DFT results

Formula  System  Theory  Remark  Segregation energy from the same sort of site in bulk CoSi2 (negative if bound) (most stable site) [eV]
S at the Co site of the Σ3 (112) symmetric tilt grain boundary about [1-10] in fluorite CoSi2  0.96 solute atoms per nm²  RPBE  not checked against measurements  -0.41